Simulation summary

When CaMnO12P4 in C2/c (calculated at 300 K) is calculated with r2SCAN+U, the lattice component of thermal diffusivity is 0.63 mm²/s and the heat-capacity-weighted anharmonic phonon linewidth as a percentage of frequency is 3.6.
When Sr2OsH6 in Fm-3m (at 300 K) is calculated with r²SCAN, the lattice component of thermal diffusivity is 7.4 mm²/s and the heat-capacity-weighted anharmonic phonon linewidth as a percentage of frequency is 0.99.